First-principles data

Q: What does hybrid DFT (HSE06) give for a substitutional carbon impurity at the nitrogen site (C_N) in wurtzite AlN in P6_3mc (charge +1, spin 1, about C1 symmetry, nucleus: Al with 3 N at 1.84 to 1.87 Å and 1 C at 2.06 Å, 2.06 Å from the atom with the most spin) (remark: the isotropic part lacks core polarization)?
A: The a_iso(²⁷Al) is -7.48 MHz and the b(²⁷Al) = (A∥ − A_iso)/2 is 7.28 MHz.

Task: estimate the DD-PBE0 on HSE06 geometries result for a vacancy on the oxygen sublattice (V_O) in α-Al2O3 in R-3c (charge -1, spin 1/2, about C1 symmetry, nucleus: Al with 3 O at 1.92 to 2.03 Å, 2.68 Å from the atom with the most spin) (remark: this charge is never the stable one; the isotropic part lacks core polarization).
Answer: a_iso(²⁷Al) -8.41 MHz and b(²⁷Al) = (A∥ − A_iso)/2 26.2 MHz